crystal	system	functional	remark	result
clean, distorted cubic TaN(100) surface	Al atom (bonded to 2 C and Cl, and to N of the surface) of intact adsorbed AlMe2Cl, at a coverage of 0.65/nm²	RPBE ΔSCF on r2SCAN+rVV10 geometries	its lab check passed, but had no case like this; the thin slab distorts; the surface is metastable, as it has a lower form; the slab is probably too thin, so it may be 0.4 eV off; its calibration, in a metal, may not carry over	core-level Al 2p3/2 binding energy (from the Fermi level, calibrated to one measured line) 74.16 eV
bare amorphous Al2O3	surface Al atom (bonded to 4 O, and to Cl of the adsorbate; 1.0 Å below the adsorbate-free surface's top heavy atom) beside intact adsorbed TiCl4, coverage 0.90 per nm²	HSE06 ΔSCF on r2SCAN+rVV10 geometries	its lab check passed, but had no case like this; one small patch, and a learned potential made the glass; its calibration, in a metal, may not carry over; at best metastable, as a reacted form is lower	core-level Al 2p3/2 binding energy (from the vacuum level of the adsorbate-free surface, calibrated to one measured line) 80.54 eV
bare Cu(111) surface	Al atom (in AlCl2; bonded to 2 Cl, and to 3 Cu of the surface) of the adsorbed product of the step AlCl3 → AlCl2* + Cl*, at a coverage of 1.14/nm²	PBEsol ΔSCF on r2SCAN+rVV10 geometries	its lab check passed, but had no case like this; its calibration, in a metal, may not carry over; the product may have lower forms	core-level Al 2p3/2 binding energy (from the Fermi level, calibrated to one measured line) 73.52 eV
bare Al(111) surface	surface Al atom (bonded to 7 Al, and to Cl and W of the adsorbate; 0.3 Å above the adsorbate-free surface's top heavy atom) beside the adsorbed product of the step WCl5 → WCl4* + Cl*, at a coverage of 0.91/nm²	r2SCAN ΔSCF on r2SCAN+rVV10 geometries	its lab check passed, but had no case like this; the product may have lower forms	core-level Al 2p3/2 binding energy (from the Fermi level, calibrated to one measured line) 73.39 eV; core-level Al 2p3/2 binding-energy shift (relative to the substrate's own line) 0.74 eV; initial-state part of the Al 2p3/2 shift (relative to the substrate's own line) 0.51 eV; final-state (screening) part of the Al 2p3/2 shift (relative to the substrate's own line) 0.23 eV
bare Si0.5Ge0.5(100), with buckled dimers (p(2×2))	Al atom (in CH3AlCl; bonded to C and Cl, and to Ge of the surface) of reacted AlMe2Cl (split into CH3AlCl (on Ge and Si) and CH3 (on Si)), coverage 0.82 per nm²	PBEsol ΔSCF on r2SCAN+rVV10 geometries	its lab check passed, but had no case like this; one random arrangement of the alloy; its calibration, in a metal, may not carry over; other products may be lower	core-level Al 2p3/2 binding energy (from the vacuum level of the adsorbate-free surface, calibrated to one measured line) 79.02 eV
hexagonal La2O3(0001) hydroxylated to 10.0 OH groups/nm²	Al atom (in AlClHO; bonded to O and Cl, and to 2 O of the surface) of the adsorbed product of the step O-AlMeCl* + H2O → O-AlCl(OH)* + CH4 (earlier: AlMe2Cl monomer binds at O-H and loses Me as CH4), at a coverage of 0.83/nm²	HSE06 ΔSCF on r2SCAN+rVV10 geometries	its lab check passed, but had no case like this; one of several forms of this termination; the surface is metastable, as it has a lower form; its calibration, in a metal, may not carry over; the product may have lower forms; a little less sure, as it converged slowly	core-level Al 2p3/2 binding energy (from the vacuum level of the adsorbate-free surface, calibrated to one measured line) 77.42 eV
bare (10-10) face of AlN	surface Al atom (bonded to 3 N, and to C of the adsorbate; 0.2 Å above the adsorbate-free surface's top heavy atom) beside reacted GaEt3 (split into C4H10Ga (on Al and N) and C2H5 (on Al)), at a coverage of 1.08/nm²	PBEsol ΔSCF on r2SCAN+rVV10 geometries	its lab check passed, but had no case like this; its calibration, in a metal, may not carry over; other products may be lower	core-level Al 2p3/2 binding energy (from the vacuum level of the adsorbate-free surface, calibrated to one measured line) 76.89 eV
bare monoclinic HfO2(001)	Al atom (in C4H10Al; bonded to 2 C, and to 2 O of the surface) of reacted AlEt3 (split into C4H10Al (on Hf and O) and C2H5 (on Hf)), coverage 0.95 per nm²	r2SCAN ΔSCF on r2SCAN+rVV10 geometries	its lab check passed, but had no case like this; the surface is metastable, as it has a lower form; its calibration, in a metal, may not carry over; other products may be lower	core-level Al 2p3/2 binding energy (from the vacuum level of the adsorbate-free surface, calibrated to one measured line) 78.53 eV